Simulation summary

α-quartz SiO2(10-10) surface with 7.6 vicinal Si-OH groups per nm², etch step (*O)3Si(OH) + HCl(g) → (*O)2SiCl(OH) + *OH (HCl breaking the Si-O back bond), cell area 1.31 nm²; HSE06-D3(BJ)//r²SCAN+rVV10 (remark: not checked against measurements); E_ads = E(surface + reactant) − E(surface) − E(reactant) -0.42 eV; reaction energy from separated reactants to product 1.07 eV; ΔEr for the best of the sites examined (separated reactants to product) 0.36 eV